formula	space group	theory	D(E) averaged from about 0.4 eV below to about 0.4 eV above E_F [states/eV per atom]	spin polarization around the Fermi energy [%]	maximum local spin moment [μ_B]
Mn5ZnGa4	P4/mmm	r2SCAN	0.499	-28.16	3.346